{"compound": "cubic BaTiO₃", "space_group": "Pm3̄m", "system": "[110], [001] shear strain component = +1.8%", "method": "GGA-PBE", "hole mass (harmonic mean over directions) [m_e]": 1.206, "energy relative to the unstrained cell [meV/atom]": 1.553, "shear stress [GPa]": 2.123}
{"compound": "K₂AgBiI₆", "space_group": "Fm3̄m", "system": "at 2 gigapascals", "method": "GGA-PBE", "hole mass (harmonic mean over directions) [m_e]": 0.289}
{"compound": "CdGe₂Cl₆", "space_group": "P3̄m1", "method": "rVV10", "hole mass (harmonic mean over directions) [m_e]": 2.312, "shear modulus (Hill average) [GPa]": 10.43, "Young's modulus (Hill average) [GPa]": 27.21, "elastic constant C11 [GPa]": 49.81, "elastic constant C12 [GPa]": 19.44}
{"compound": "LiMn2N2F2", "space_group": "Cm", "system": "+1% biaxial strain in the (001) plane", "method": "GGA-PBE", "remark": "not the ground state; doubtful: the gap is so narrow that the bands may be inverted", "hole mass (harmonic mean over directions) [m_e]": 6.361}
{"compound": "AsGa₂BN₄", "space_group": "Pm", "method": "optB88-vdW", "hole mass (harmonic mean over directions) [m_e]": 0.880}
{"compound": "InB7N8", "space_group": "Amm2", "system": "at 1 GPa", "method": "rev-vdW-DF2", "remark": "doubtful: the gap is so narrow that the bands may be inverted", "hole mass (harmonic mean over directions) [m_e]": 1.054}
{"compound": "ordered Ge₀.₅Si₀.₅O₂", "space_group": "C2", "system": "under biaxial strain of +1.6% in the (001) plane", "method": "LDA", "remark": "doubtful", "hole mass (harmonic mean over directions) [m_e]": 3.211}
{"compound": "ordered Sn₀.₂₅Si₀.₇₅O₂", "space_group": "Fmm2", "system": "at 2 gigapascals", "method": "GGA-PBE", "remark": "doubtful", "hole mass (harmonic mean over directions) [m_e]": 2.031}
{"compound": "O3-NiO₂", "system": "under biaxial strain of +1.2% in the (0001) plane", "method": "PBE+D3(BJ)", "hole mass (harmonic mean over directions) [m_e]": 4.073, "energy relative to the unstrained cell [meV/atom]": 3.213, "mean in-plane stress, positive in tension [GPa]": 4.158}
{"compound": "baddeleyite TiO₂", "method": "revPBE", "remark": "doubtful", "hole mass (harmonic mean over directions) [m_e]": 2.618, "experiment": "TiO2 (anatase, I41/amd): hole mass = 0.8 m_e (298 K)"}
{"compound": "Ga₂Al₂SnO₈", "space_group": "C2/m", "system": "under biaxial strain of +1% in the (001) plane", "method": "GGA-PBEsol", "remark": "doubtful", "hole mass (harmonic mean over directions) [m_e]": 2.961}
{"compound": "Pb₄SSeTe₂", "space_group": "Pmm2", "system": "under biaxial strain of -1.6% in the (010) plane", "method": "mBJ+SOC", "remark": "doubtful: the gap is so narrow that the bands may be inverted", "hole mass (harmonic mean over directions) [m_e]": 0.070}